According to r2SCAN+U, Fe$_{5}$O$_{6}$ (C2/m) has a ΔE$_{f}$ of -1.50 eV atom⁻¹.
According to r2SCAN+U, MnTiCl$_{4}$ (Imma) has a ΔE$_{f}$ of -1.75 eV atom⁻¹.
At the r²SCAN level, BaZn$_{2}$(PO$_{4}$)$_{2}$ (P321) (ISPIN = 1) shows a ΔE$_{f}$ of -2.50 eV atom⁻¹.
According to r2SCAN+U, ZnGaCrO$_{4}$ (Imma) has a ΔE$_{f}$ of -2.17 eV atom⁻¹.
At the r²SCAN level, NaCoN (P42/mmc) shows a ΔE$_{f}$ of 0.01 eV atom⁻¹.
At the HSEsol level, LiBiSe$_{2}$ (P3m1) shows a ΔE$_{f}$ of -0.77 eV atom⁻¹.
According to r²SCAN, CaRhBi (P-62m) has a ΔE$_{f}$ of -0.62 eV atom⁻¹.
According to r²SCAN, ScPtAl (Pnma) has a ΔE$_{f}$ of -1.23 eV atom⁻¹.
At the r2SCAN+U level, Ba$_{2}$MnFeO$_{6}$ (C2) shows a ΔE$_{f}$ of -2.35 eV atom⁻¹.
At the r²SCAN level, CdMn4Fe3O12 (Im-3) shows a ΔE$_{f}$ of -1.74 eV atom⁻¹.
At the r2SCAN+rVV10 level, PbHgF$_{4}$ (P4/mmm) shows a ΔE$_{f}$ of -2.12 eV atom⁻¹.
At the r2SCAN+rVV10 level, K$_{4}$H$_{2}$S (R-3m) shows a ΔE$_{f}$ of -0.63 eV atom⁻¹.
At the GGA-PBE level, ErRhZn (Pnma) shows a ΔE$_{f}$ of -0.74 eV atom⁻¹.
According to r²SCAN, barium hexafluorostannate (R-3) has a ΔE$_{f}$ of -3.37 eV atom⁻¹.
According to r2SCAN+U, CuMnO(PO4) (C2/c) has a ΔE$_{f}$ of -1.95 eV atom⁻¹.
At the r²SCAN level, bismuth orthoborate (Pna2$_{1}$) shows a ΔE$_{f}$ of -1.95 eV atom⁻¹.
At the r2SCAN+rVV10 level, Nd$_{2}$(OH)$_{6}$·3H$_{2}$O (Pmn2$_{1}$) shows a ΔE$_{f}$ of -1.66 eV atom⁻¹.
Experimentally, MoCl3 (phase not stated) has a formation enthalpy of -403.3 kJ/mol. According to r2SCAN+rVV10, molybdenum trichloride (Pmmn) has a ΔE$_{f}$ of -1.25 eV atom⁻¹.
At the r2SCAN+U+rVV10 level, Bi$_{2}$MnGaO$_{6}$ (C2/c) shows a ΔE$_{f}$ of -1.71 eV atom⁻¹.
At the optB86b-vdW level, SnBrCl (Amm2) shows a ΔE$_{f}$ of -0.97 eV atom⁻¹.
According to r²SCAN, Zr$_{2}$Ti$_{2}$Al$_{3}$ (P6/mmm) (ISPIN = 1) has a ΔE$_{f}$ of -0.38 eV atom⁻¹.
According to r²SCAN, Li7GaSi (P3m1) has a ΔE$_{f}$ of -0.22 eV atom⁻¹.
According to r²SCAN, Li2GeO3 (C2/c) has a ΔE$_{f}$ of -2.13 eV atom⁻¹.
At the r²SCAN level, MoRuGe (Pnma) (ISPIN = 1) shows a ΔE$_{f}$ of -0.07 eV atom⁻¹.